DFT results

With r²SCAN, we obtain for gadolinium indate (GdInO$_3$) (P6$_3$cm, #185) a magnetic moment per atom of 0.47 Bohr magnetons per atom.
With r2SCAN+U, we obtain for CrSnO4 (C2/m) a magnetic moment per atom of 0.33 Bohr magnetons per atom.
Calculations on cobalt carbodiimide (CoCN$_2$) (P6$_3$/mmc, #194) with r²SCAN yield a magnetic moment per atom of 0.00 Bohr magnetons per atom.
With r²SCAN, we obtain for EuTiO$_3$Cl (C2/m, #12) a magnetic moment per atom of 1.00 Bohr magnetons per atom.